compound & case & functional & remark & common logarithm of an upper bound on the high-pressure-limit rate constant in s⁻¹ at 200 °C & common logarithm of an upper bound on the high-pressure-limit rate constant in s⁻¹ at 300 °C & common logarithm of an upper bound on the high-pressure-limit rate constant in s⁻¹ at 400 °C \\
\hline
the gas-phase reaction [In(OEt)3]2 → 2 In(OEt)3 & - & a collision-limit estimate on PBE0-D3(BJ) & not checked against measurements & -3.4 & 0.9 & 3.8 \\
the gas-phase reaction Ru(C6H6)(cod) → Ru(C6H6) + cod & cod: 1,5-cyclooctadiene & a collision-limit estimate on CCSD(T)//PBE0-D3(BJ) & not checked against measurements & -21.7 & -14.3 & -9.1 \\
the gas-phase reaction Zn(SiH3)Cl → Zn(SiH3) + Cl & - & a collision-limit estimate on ωB97M(2)//PBE0-D3(BJ) & not checked against measurements & -32.7 & -24.0 & -17.9 \\
the gas-phase reaction HfCl3(OSiH3) → HfCl2(OSiH3) + Cl & - & a collision-limit estimate on ωB97M-V//PBE0-D3(BJ) & not checked against measurements & -38.3 & -28.5 & -21.6 \\
the gas-phase reaction CrBr4 → CrBr3 + Br & - & a collision-limit estimate on ωB97M-V//PBE0-D3(BJ) & not checked against measurements; unsure, as CCSD(T) disagrees & 0.6 & 3.5 & 5.6 \\
the gas-phase reaction Ti(NMe2)3(OEt) → Ti(NMe2)2(OEt) + NMe2 & - & a collision-limit estimate on ωB97M(2)//PBE0-D3(BJ) & not checked against measurements & -16.4 & -10.0 & -5.5 \\
gas-phase reaction SnMe2(OH)2 → SnMe(OH)2 + Me & - & a collision-limit estimate on CCSD(T)//PBE0-D3(BJ) & not checked against measurements & -13.5 & -7.9 & -4.0 \\
the gas-phase reaction GaF3(SMe2) → GaF3 + Me2S & - & a collision-limit estimate on ωB97M-V//PBE0-D3(BJ) & not checked against measurements & 3.6 & 6.0 & 7.7 \\
gas-phase reaction Hf(NMe2)3(OMe) → Hf(NMe2)2(OMe) + NMe2 & - & a collision-limit estimate on PBE0-D3(BJ) & not checked against measurements & -20.6 & -13.4 & -8.5 \\
gas-phase reaction Mg(nPr)Cl → MgCl + nPr & - & a collision-limit estimate on CCSD(T)//PBE0-D3(BJ) & not checked against measurements & -8.9 & -4.1 & -0.8 \\
gas-phase reaction GeHMe3 → GeMe3 + H & - & a collision-limit estimate on PBE0-D3(BJ) & not checked against measurements & -21.1 & -14.5 & -9.8 \\
the gas-phase reaction GaEtCl2 → GaEtCl + Cl & - & a collision-limit estimate on CCSD(T)//PBE0-D3(BJ) & not checked against measurements & -29.3 & -21.1 & -15.4 \\